Simulation summary

Calculations on GaI3 adsorbed on hydroxylated α-Al2O3(0001), with 15.3 bridging OH per nm² (coverage 0.73 per nm², intact) with r2SCAN+rVV10 yield a deformation energy of the surface of 0.89 eV, a deformation energy of the adsorbate of 0.85 eV, an interaction energy of the deformed adsorbate and surface of -3.52 eV, a nonlocal dispersion term of the adsorption energy of -0.53 eV, a zero-point energy change on adsorption of 0.02 eV and a highest harmonic wavenumber of the adsorbate of 235 cm-1.

With r2SCAN (VASP), we obtain for In substituting for Ga at the (110) antiphase boundary in gallium(III) antimonide [F4̄3m] (in the q = 0 charge state) a relaxation volume (far from the fault) of 11.5 Å³.

Calculations on the reaction CH₂CHCCH₂* + O* → CH₂CCHCH* + OH* on the Ru(101̄5) surface with harmonic transition-state theory on rev-vdW-DF2 (remark: this method missed its lab check on barriers) yield a log10 of the forward rate constant in s⁻¹ (200 °C, per site at unit coverages) of -1.6, a log10 of the forward rate constant in s⁻¹ (300 °C, per site at unit coverages) of 0.9, a log10 of the forward rate constant in s⁻¹ (400 °C, per site at unit coverages) of 2.7 and a log10 of the backward rate constant in s⁻¹ (300 °C, per site at unit coverages) of 0.9.

With transition-state theory with Eckart tunneling on ωB97M-V//ωB97X-D3(BJ), we obtain for MoCl₄ + SiH₃N(CH₃)₂ → Mo(N(CH₃)₂)Cl₃ + SiH₃Cl (ligand exchange, gas phase) (remark: not checked against measurements; overstated, as the saddle lies below the reactants) a log10 of the rate constant in cm³ molecule⁻¹ s⁻¹ (100 °C, high-pressure limit) of -14.8, a log10 of the rate constant in cm³ molecule⁻¹ s⁻¹ (200 °C, high-pressure limit) of -15.0, a log10 of the rate constant in cm³ molecule⁻¹ s⁻¹ (300 °C, high-pressure limit) of -15.1 and a log10 of the rate constant in cm³ molecule⁻¹ s⁻¹ (400 °C, high-pressure limit) of -15.1.

Calculations on a Hf atom (bonded to 7 O at 2.01 to 2.81 Å; 3.1 Å into the monoclinic HfO2(010) from the electrode's outer plane) in a stack of monoclinic HfO2(010) between TiN(001) electrodes with 7.5 more O per nm² with r2SCAN ΔSCF (remark: atoms' shifts narrowly missed their lab check; one small model of the interface; the oxide's binding energies are probably too high) yield a difference of the Hf 4f binding energy from that of gaseous HfF4 (the solid's counted from the Fermi level, and the gas's from the vacuum level) of -8.78 eV.

With r2SCAN, we obtain for a tin–carbon defect pair (Sn_Si–C_Si) in alpha-quartz silicon(IV) oxide [P3₂21] (charge 0, C1 symmetry, local vibrational mode: the 5th highest of 5, mostly of atoms other than the defect's C, in a phonon gap) (remark: the structure may be metastable in r2SCAN; may lie within the host's longitudinal optical band) a share of the mode's kinetic energy (on an O 1.39 Å from the defect's C, the 3rd highest in share of 3 such) of 0.04.

With ωB97M-V//r2SCAN+rVV10, we obtain for SiCl₄ on clean β-Si₃N₄(101̄0) (undissociated, 0.76 molecules/nm²) (remark: not checked against measurements; at best metastable, as a reacted form is lower in r2SCAN+rVV10) an adsorption energy (negative if bound) of -0.87 eV.

With r2SCAN+rVV10//rev-vdW-DF2, we obtain for Cu(111) with adsorbed CH₂C(O)CHO (remark: the same calculation in rev-vdW-DF2 missed its lab check) a formation energy (against CH4(g), H2O(g) and H2(g)) of 4.86 eV.

With r2SCAN-D4//ωB97X-D3(BJ), we obtain for gaseous ZnClI (name: chloroiodozinc) (remark: this method's mean absolute error is over its lab check's limit) a vertical ionization energy of 9.88 eV.

Calculations on a bilayer of α-In2Se3-type In2S3 (fourfold side down) in AbBcA AbBcA stacking (site letters run upward through the stack, cations lowercase and anions uppercase) with optB86b-vdW (remark: not checked against measurements; rough, as the gap is nearly or fully closed; a layer's own planes slip at some shifts, so it may keep its form only by symmetry; sensitive to the choice of valence shells) yield an energy relative to AbBcA BcCaB stacking of 98.10 meV per unit cell and an interlayer spacing between the facing atomic planes of 3.681 Å.

With harmonic transition-state theory on r2SCAN+rVV10//rev-vdW-DF2, we obtain for the reaction Mo((CH3)3CN)(NH3)* → Mo((CH3)3CNH)(NH2)* on Mo/N-terminated β-Mo2N(001) (remark: the same calculation in rev-vdW-DF2 missed its lab check on barriers) a log10 of the forward rate constant in s⁻¹ (200 °C) of 0.1, a log10 of the forward rate constant in s⁻¹ (300 °C) of 2.3 and a log10 of the forward rate constant in s⁻¹ (400 °C) of 3.8.

Calculations on Ti impurity at the bcc-Mo Σ11(113)[11̄0] STGB (solute on the Mo site 3.7 Å away from the interface plane, boundary area of 0.99 nm² per solute atom) with r2SCAN (remark: this method missed its lab check) yield a segregation energy from a substitutional site in bulk Mo (negative if bound) of 0.13 eV.

Calculations on Au₂HfAl [Fm3̄m] (r2SCAN-optimized geometry) with PBEsol (remark: the lattice has imaginary phonons at 295 K in one or more functionals) yield a product ρλ of resistivity and mean free path (constant mean free path) of 13.5 ×10⁻¹⁶ Ω m².

With PBE0-D3(BJ), we obtain for the gas-phase reaction Rh(Me-amd)(C2H4)2 + H2 → RhH(C2H4)2 + HMe-amd (Me-amd: N,N'-dimethylacetamidinato) (remark: not checked against measurements; the saddle lies below the separated products; oxidative addition wasn't searched) an activation enthalpy at 298 K (one step, from separated reactants) of 57.0 kJ/mol and an activation entropy at 298 K and 1 bar (one step, from separated reactants) of -141 J/(mol K).

Calculations on YRhGa [Pnma] (crystal structure from r2SCAN, cell edges b, a, c in order of increasing length) with LAK yield a product ρλ of resistivity and mean free path (constant mean free path, along a) of 15.4 ×10⁻¹⁶ Ω m², a product ρλ of resistivity and mean free path (constant mean free path, along b) of 9.62 ×10⁻¹⁶ Ω m², a product ρλ of resistivity and mean free path (constant mean free path, along c) of 52.5 ×10⁻¹⁶ Ω m² and a product ρλ of resistivity and mean free path (constant mean free path, from the conductivity's mean over directions) of 16.0 ×10⁻¹⁶ Ω m².

With r2SCAN with HSE06 band edges, we obtain for iron replacing carbon (Fe_C) in zinc-blende carborundum (remark: less sure for a partly filled d or f shell; this method missed its lab check) a transition level above valence band (+2/+1) of 1.07 eV, a transition level below conduction band (+2/+1) of 1.16 eV, a transition level above valence band (+1/0) of 1.73 eV and a transition level below conduction band (+1/0) of 0.50 eV.

With optB88-vdW//rev-vdW-DF2, we obtain for the surface reaction CH₃C(CH₂)CH₃_ads → CH₃CCH₃_ads + CH₂_ads on tetragonal WSi₂(112), Si termination (remark: the same calculation in rev-vdW-DF2 missed its lab check) an activation barrier from the adsorbed reactant of 1.58 eV and an energy of the transition state relative to the gas-phase reactant of 0.32 eV.

Calculations on AlI_ads + H_ads → Al_ads + HI_ads on aluminum-terminated Al₃Ta(110) with rev-vdW-DF2 (remark: this method missed its lab check; the surface itself rearranges; probably too high; only an estimate, as no saddle converged) yield an activation barrier from the separately adsorbed reactants of 1.07 eV.

With LAK on r2SCAN geometries, we obtain for an O atom (bonded to 2 Ga and 1 Zn; 3.81 Å from the defect) at an O vacancy (charge +2; the missing O was bonded to 1 Ga and 2 Zn; nearest metals Zn at 2.2 Å, Ga at 2.3 Å, Zn at 2.5 Å, Zn at 3.1 Å and Ga at 3.7 Å) in amorphous InGaZnO4 of low density (5.53 g/cm³) (remark: such values missed their lab check; a learned potential made the glass) a quadrupole coupling C_Q of ¹⁷O of 4.80 MHz.

With r2SCAN, we obtain for Pd/Si-terminated Fe2P-type Pd2Si(0001) with one adsorbed Cl atom per cell (cut with its top layer 1.75 Å above the next (Pd/Si) layer, termination variant 1, 145 Å² surface cell) (remark: not checked against measurements) a fraction of reflected electrons that keep their in-plane wavevector of 0.75 and a fraction of electrons reflected into another band of 0.25.

Calculations on the reaction 1/2 O2(g) → O(surface) on dimerized Si₀.₅Ge₀.₅(100) (2×1) with one H at each end of every dimer, after O adsorption at an areal density of 0.8 atoms per nm² (lateral cell area of 1.23 nm²) with HSE06//r2SCAN+rVV10 (remark: r2SCAN+rVV10 missed its lab check on metals; a rebuilt layer, which a real surface needn't reach; one random arrangement of the alloy) yield a mean reaction energy (from zero up to this coverage) of -3.41 eV.

Calculations on In_2 cluster adsorbed on Al(111) (putative global minimum, unreacted with the surface) with r2SCAN+rVV10 (remark: this method missed its lab check) yield a binding energy per atom against isolated adatoms (positive if bound) of 0.10 eV, an energy to detach one atom as an isolated adatom of 0.20 eV and a binding energy per atom against free atoms (positive if bound) of 2.51 eV.

With PBEsol, we obtain for the band of the skeletal bend at N bonded to two C and Hf (mixed with the motion of the slab's own bonds; skeletal bend at Hf bonded to three N and two Si; 2 modes per cell) at the reacting site after the step Hf(NEtMe)4 → Hf(NEtMe)3* + NEtMe* on bare p(2x2) Si(100) slab with buckled Si–Si dimers (lateral cell size 1.2 nm²) (remark: not checked against measurements; the product may have lower forms; rough, from few k-points) an infrared intensity (per cell, summed over both in-plane directions) of 34 km/mol.

With DD-PBE0 on r2SCAN+rVV10 geometries, we obtain for anatase-phase TiO₂ in which cerium replaces 4 of the titanium atoms in 8 formula units (one SQS realization, zero-stress geometry, s.g. P21) (remark: not checked against measurements; the anatase cell is probably only metastable; the anatase cell is partly reconstructed) a computed band gap of 3.3 eV.